Simulation summary

- OH-terminated α-quartz SiO2(0001) (9.7 geminal silanols/nm²), etch step (*O)2Si(OH)2 + H2O(g) → (*O)Si(OH)3 + *OH (H2O breaking the Si-O back bond), 1.44 nm² cell: r²SCAN+rVV10 interatomic Si-O distance in the activated complex (bond made by the reaction) 1.74 Å, interatomic O-H distance in the activated complex (bond made by the reaction) 1.42 Å, r(O-H) at the TS, bond broken 1.07 Å, r(Si-O) at the TS, bond broken 2.17 Å, ν_imag of the transition state (lower bound) 481 cm^-1
- In-substituted wurtzite AlN (16.7% of all cation sites) with substitution limited to every second c-plane cation layer, stress-free, Al40In8N48 cell, single domain: r²SCAN (remark: the same calculation in r2SCAN+rVV10 missed its lab check) piezoelectric charge coefficient (d33) 4.7 pm/V, piezoelectric charge coefficient (d31) -2.1 pm/V, piezoelectric charge coefficient (d15) -3.4 pm/V, effective thin-film piezoelectric constant d33,f, clamped in plane, along c 3.49 pm/V
- shorted thin-film capacitor of wurtzite-structured Al0.75Y0.25N(0001) with Nb-terminated NbN(111) as top and bottom electrodes, 8 cation planes thick, ordered alloy with zigzag chains of the rarer cation, rock-salt NbN strained to fit the film, abrupt single-domain model: LDA on r²SCAN+rVV10 geometries (remark: the same calculation in r2SCAN+rVV10 missed its lab check; the electrode is strained by up to 7.4%; an electrode reconstructed; includes any change in the interface's bonding) electron barrier change ΔΦn upon polarization switching (away from the electrode minus toward it) -0.27 eV
- otherwise chlorine-terminated Si(001)-2×1 surface, reaction CH3* + H* → CH4(g) (recombinative desorption) at the two atoms of one dimer (Ge-CH3 and Ge-H), 2.36 nm² cell: r²SCAN+rVV10 change in the slab's outward dipole per supercell on going from the initial surface to the saddle point 0.07 e Å, Hirshfeld atomic charge q of the H reaction center at the transition state 0.03 e, Hirshfeld atomic charge q of the C reaction center at the transition state -0.15 e, difference in surface-normal dipole per cell, reacted surface without any gaseous product minus the step's starting surface (positive towards the vacuum) -0.13 e Å
- aluminum arsenide (AlAs), N-on-As substitution, neutral, 1e20 defects/cm³: PBEsol (partly with r²SCAN force constants) + T-matrix and Boltzmann transport (remark: the same calculation in r2SCAN missed its lab check) avg. phonon-defect relaxation rate 1/τ_def (f = 0.5 THz) 0.017 ns⁻¹, avg. phonon-defect relaxation rate 1/τ_def (f = 1 THz) 0.34 ns⁻¹, avg. phonon-defect relaxation rate 1/τ_def (f = 1.5 THz) 2.6 ns⁻¹, avg. phonon-defect relaxation rate 1/τ_def (f = 2 THz) 13 ns⁻¹, avg. phonon-defect relaxation rate 1/τ_def (f = 3 THz) 98 ns⁻¹, avg. phonon-defect relaxation rate 1/τ_def (f = 4 THz) 140 ns⁻¹
- hydroxylated α-Al2O3(0001) (15.3 bridging OH/nm²), Al atom (bonded to 3 C, and to O of the surface) of intact adsorbed AlMe3, coverage 0.73 per nm²: PBEsol ΔSCF on r²SCAN+rVV10 geometries (remark: its lab check passed, but had no case like this) XPS chemical shift of Al 2p3/2 from the substrate component -0.48 eV
- O segregated to the coincidence interface between Cu(001) and TiN(001), most stable interstitial site, one solute atom per 0.83 nm², matched at 13:9 surface cells, rotated by 33.7°, TiN strained by 1.5% and 1.5%: r²SCAN (remark: not checked against measurements; an idealized interface, with no sites tried inside the TiN) energy change on moving the solute from an interstitial site in bulk Cu to the segregation site -2.13 eV
- the gas-phase ion-pair formation e⁻ + InH2(OH2) → InH2⁻ + H2O⁺ + e⁻: B2GP-PLYP-D3(BJ)//ωB97X-D3(BJ) (remark: not checked against measurements) reaction threshold energy from thermochemistry at 0 K 11.49 eV